With r2SCAN meta-GGA, we obtain for Hf_Al–Ca_Al in AlN (most favourable atomic arrangement for each defect charge) (remark: not checked against measurements) a relaxation volume (charge -1, Fermi level at the valence band top) of 21.8 Å³, a relaxation volume (charge -1, Fermi level at the conduction band bottom) of 15.1 Å³, a slope of the formation energy with tensile biaxial strain in the (001) plane (charge -1, Fermi level at the valence band top) of -623 meV/%, a slope of the formation energy with tensile strain under uniaxial stress along [100] (charge -1, Fermi level at the valence band top, minimum over orientations) of -226 meV/% and a slope of the formation energy with tensile strain under uniaxial stress along [100] (charge -1, Fermi level at the valence band top, maximum over orientations) of -214 meV/%.

With DD-r2SCAN, we obtain for Sr_Zr–Cl_O in monoclinic ZrO2 (space group P2_1/c) (most favourable atomic arrangement for each defect charge) (remark: not checked against measurements) a relaxation volume (charge -1, Fermi level at the valence band top) of 14.7 Å³, a relaxation volume (charge -1, Fermi level at the conduction band bottom) of 14.4 Å³, a slope of the formation energy with tensile biaxial strain in the (001) plane (charge -1, Fermi level at the valence band top) of -507 meV/% and a slope of the formation energy with tensile strain under uniaxial stress along [100] (charge -1, Fermi level at the valence band top) of -109 meV/%.